DFT results

Crystal  Space group  System  Functional  Remark  Result
α-aluminium oxide  #167  nearest-neighbor N(O)–N(O) pair, charge -1, spin 1/2, about C1 symmetry, nucleus: Al with 5 O at 1.86 to 2.01 Å and 1 N at 1.87 Å, 1.87 Å from the atom with the most spin  PBEsol on HSE06 geometries  -  ²⁷Al C_Q -7.70 MHz; net spin within the atom's Voronoi cell 0.003 electrons
amorphous SiOCN containing 11 atomic percent hydrogen (modeled as Si40O40N18C10H14)  -  one H2O molecule, at one cell's bottleneck, in a ring of 10 Si, 3 C, 2 N and 5 O atoms, centred 2.29 Å from the nearest atom of the undisturbed glass, closest contact H to O 1.59 Å  r2SCAN+rVV10  the glass is a bond-switching model; for the intact gas, which may also react with the glass  length of the jump through the saddle point 4.1 angstrom; maximum net displacement of a glass atom in the jump over the barrier 0.2 angstrom; activation energy for that single hop out of the shallower well (coarser computational settings) 0.41 eV; diffusion barrier of that individual hop from its more stable site, with coarser settings 0.61 eV
amorphous Ga-Zn oxide (Ga:Zn = 1:1)  -  Ga atom (with a share of the trapped electrons; neighbours O at 1.82, 1.90 and 1.90 Å; nearest metal Ga at 2.36 Å; 1.72 Å from the defect) at an O vacancy (charge 0; the missing O was bonded to 3 Ga; nearest metals Ga at 1.5 Å, Ga at 1.7 Å, Ga at 2.7 Å, Zn at 3.1 Å and Zn at 3.2 Å)  r2SCAN ΔSCF  not checked against measurements; a learned potential made the glass  Ga 2p chemical shift in binding energy, referenced to the average of all Ga sites in the defect-free film -0.58 eV
grain boundary diffusion of Ag along the Σ5 (310)[001] symmetric tilt grain boundary in fcc Au  -  -  RPBE  the same calculation in r2SCAN missed its lab check  segregation energy from the Au lattice interior, most stable bulk site as reference (negative = stable segregation) -0.05 eV
amorphous In-Ga-Zn oxide (In:Ga:Zn = 4:2:3)  -  O atom (bonded to 1 In, 1 Ga and 2 Zn at 1.84 to 2.21 Å), defect-free, quenched sample 1  r2SCAN with semicore states  such values missed their lab check; a learned potential made the glass  nuclear quadrupole coupling constant C_Q of ¹⁷O -2.01 MHz
gaseous BH2(SMe)  -  name: (methanethiolato)borane  r2SCAN-D4//ωB97X-D3(BJ)  not checked against measurements  IE_v 10.06 eV; adiabatic ionization potential 9.55 eV
wolfram (W)  #229  free-standing (110) slab, 0.67 nm thick,, 3 atomic layers, with 7 O atoms/nm² adsorbed in an ordered layer on the top face, 300 K, current along [001]  DFT (r2SCAN)  not checked against measurements  ballistic conductance per unit width at E − E_F = -0.2 eV 7.91 G₀/nm; ballistic conductance per unit width at E − E_F = -0.1 eV 7.54 G₀/nm; ballistic conductance per unit width at E − E_F = +0.1 eV 8.10 G₀/nm; ballistic conductance per unit width at E − E_F = +0.2 eV 8.14 G₀/nm
polar orthorhombic (Pca21) Hf0.5Zr0.5O2 with Ga on 6.25% of the cation sites and compensating vacancies on 1.56% of the O sites  -  clamped to the polar phase's (001) plane at -3% biaxial strain, in its own lowest orientation, one quasi-random Hf15Zr15Ga2O63 cell  r2SCAN+rVV10  not checked against measurements  energy relative to the polar orthorhombic Pca2_1 film -59.0 meV per formula unit
InGaZnO4  P2/m  Zn on Ga's site next to Zn on Ga's site, with its cations ordered, in its lowest form at each charge  hybrid DFT (HSE06)  the supercell may bias an open shell's anisotropy; not checked against measurements  hydrostatic strain-induced shift in formation energy for charge state q = -1 at ΔV/V = -1.5%, with E_F at the valence band maximum 93 meV; hydrostatic strain-induced shift in formation energy for charge state q = -1 at ΔV/V = +1.5%, with E_F at the valence band maximum -99 meV; formation energy at -2% (001) biaxial strain relative to the unstrained crystal, charge state -1, Fermi level at the valence band maximum 243 meV; formation energy at +2% (001) biaxial strain relative to the unstrained crystal, charge state -1, Fermi level at the valence band maximum -202 meV; formation energy relative to the unstrained crystal at -1% strain under [100] uniaxial stress, charge -1, Fermi energy at the valence band edge 8 meV; formation energy relative to the unstrained crystal at +1% strain under [100] uniaxial stress, charge -1, Fermi energy at the valence band edge -8 meV
scission of surface-bound CHNH into surface-bound CH and NH on Ru(0001)  -  -  r2SCAN+rVV10//rev-vdW-DF2  not checked against measurements  ΔE_rxn (species adsorbed separately) -1.12 eV
α-cristobalite SiO2(101) terminated by 4.9 non-geminal single silanol groups per nm²  -  reaction O-Hf(C5H5)(NMe2)2* + NH3 → O-Hf(C5H5)(NH2)(NMe2)* + HNMe2 (co-reactant's ligand exchange; following O-H* + HfCp(NMe2)3 → O-Hf(C5H5)(NMe2)2* + HNMe2; the grafted Hf is bonded to one O of the surface), 1.63 nm² cell  rev-vdW-DF2//r2SCAN+rVV10  not checked against measurements; other bonds change too  reaction energy with both reactants and products at infinite separation 0.06 eV; reaction energy from separated reactants to adsorbed products, before desorption -0.29 eV; desorption energy of the gas-phase product 0.35 eV
the gas-phase ion-pair formation e⁻ + OsF2 → OsF⁺ + F⁻ + e⁻  -  -  B2GP-PLYP-D3(BJ)//ωB97X-D3(BJ)  not checked against measurements  thermochemical threshold E_th(0 K) 10.71 eV
free-standing Hf0.5Zr0.5O2 slab (parent phase: polar orthorhombic Pca21, orientation: (011), cation layers: 7)  -  polar axis c, Hf and Zr in alternate planes, bare  r2SCAN+rVV10  not checked against measurements; it may have no barrier to the lower form; only metastable; the k-mesh can miss a band edge  ionisation potential at the positive polar surface 4.54 eV; ionization energy of the negative polar surface 6.36 eV; E_ea (positively polarised face) 1.80 eV; electron affinity E_vac − E_C on the side with negative bound polarization charge 3.62 eV; calculated bandgap energy (counting any surface states) 2.74 eV
amorphous In-Ga-Zn oxide (In:Ga:Zn = 1:3:2)  -  Zn atom (neighbours O at 1.93, 1.97, 2.02 and 2.31 Å; nearest metal Ga at 2.87 Å; 1.96 Å from the defect) at an O vacancy (charge +1; the missing O was bonded to 2 Ga and 1 Zn; nearest metals Ga at 1.7 Å, Ga at 1.8 Å, Zn at 2.0 Å, Ga at 2.7 Å and Zn at 3.4 Å)  LAK on r2SCAN geometries  not checked against measurements; a learned potential made the glass; the isotropic part lacks core polarization; this form is never the stable one in HSE06  isotropic ⁶⁷Zn hyperfine coupling constant 28.6 MHz; smallest-magnitude ⁶⁷Zn A-tensor principal component 20.4 MHz; intermediate-magnitude principal value of the ⁶⁷Zn hyperfine tensor 20.9 MHz; principal ⁶⁷Zn hyperfine coupling constant of largest magnitude 44.5 MHz
LaPd2Al2  P4/nmm  r2SCAN structure  DFT (r2SCAN)  -  Sharvin conductance per unit area through the (001) plane 0.286 ×10¹⁵ S/m²; Sharvin conductance per unit area through the (100) plane 0.709 ×10¹⁵ S/m²; Sharvin conductance per unit area through the (110) plane 0.678 ×10¹⁵ S/m²; Sharvin conductance per unit area through the (101) plane 0.664 ×10¹⁵ S/m²; Sharvin conductance per unit area through the (111) plane 0.654 ×10¹⁵ S/m²
adlayer of acac on Si-terminated NiSi2(111)  -  1.15 nm² cell, acac: acetylacetonate  RPBE//rev-vdW-DF2  not checked against measurements; the surface itself rearranges; a forced packing, past saturation  integral formation energy per adsorbate at 6.1 nm⁻² coverage, vs. CH4(g), H2O(g) and H2(g) 7.79 eV
beta-Si3N4  P63/m  interstitial N, charge 0, C1 but nearly Cs symmetry, local vibrational mode: the 2nd highest of 2, an asymmetric Si-N-Si stretch, in a phonon gap  DFT (r2SCAN)  its lab check passed, but had no case like this  isotopic shift in harmonic frequency on replacing the defect's ¹⁴N with ¹⁵N -7.1 cm⁻¹; harmonic isotopic shift on substituting ¹⁵N for ¹⁴N at a site 1.32 Å from the defect's N -9.6 cm⁻¹
HF* → F* + H* on Si-terminated CoSi2(111)  -  -  rev-vdW-DF2  not checked against measurements  ΔE_rxn (species adsorbed separately) -1.21 eV
reaction Ir(CH3CH(CH2)CH3)(CO)3* → Ir(CH3C(CH2)CH3)(CO)3* + H* on Al/Ir-terminated IrAl(110)  -  -  r2SCAN+rVV10//rev-vdW-DF2  this method puts whole depositions too far uphill  ΔE_rxn (species adsorbed separately) -0.17 eV
amorphous 10:1:1 indium-gallium-zinc oxide  -  In atom (with a share of the trapped electrons; neighbours O at 2.13, 2.13 and 2.14 Å; nearest metal Zn at 2.92 Å; 2.63 Å from the defect) at an O vacancy holding one H (charge -1; as H on metal; the missing O was bonded to 4 In; nearest metals In at 2.2 Å, In at 2.4 Å, In at 2.5 Å, In at 2.6 Å and In at 2.6 Å)  HSE06 ΔSCF on r2SCAN geometries  not checked against measurements; a learned potential made the glass; it may ionize in a larger cell; metals trap two of the electrons, and in HSE06 such forms are almost never as stable as charge +1; without the cell's charged background, about 0.2 eV higher per unit of positive charge  In 3d chemical shift in binding energy, referenced to the average of all In sites in the defect-free film -0.18 eV
NH3(ads) → NH2(ads) + H(ads) on Mo(110) at a Br precoverage of 6.2 nm⁻²  -  1.12 nm² cell  RPBE//rev-vdW-DF2  -  energy barrier for the surface reaction from the adsorbed initial state 1.13 eV; reverse activation barrier from the separately adsorbed products 1.57 eV; transition-state destabilization relative to the clean surface, both energies referenced to the gas (positive = less stable) 0.35 eV
free pair of neutral oxygen and chlorine atoms  -  lowest electronic state found, classical scattering by the repulsive part of the potential, by centre-of-mass energy  scalar-relativistic PBE0  not checked against measurements  MTCS at 100 eV 2.01 Å²; MTCS at 300 eV 1.19 Å²; MTCS at 1000 eV 0.505 Å²; MTCS at 3000 eV 0.200 Å²
Pca2₁ ZrO2 with Sc on 3.12% and V on 3.12% of the cation sites  -  stress-free, one quasi-random Zr30ScVO64 cell  r2SCAN+rVV10  -  density ρ 5.910 g/cm^3; effective frequency of the polar lattice vibrations 292 cm⁻¹
gaseous AuI⁻  -  doublet, anion of: gold monoiodide  ωB97X-D3(BJ)  -  charge on the Au atom from Hirshfeld population analysis (HPA) -0.43 e; charge on the I atom from Hirshfeld population analysis (HPA) -0.57 e; Hirshfeld spin density on Au 0.81; Hirshfeld spin density on I 0.20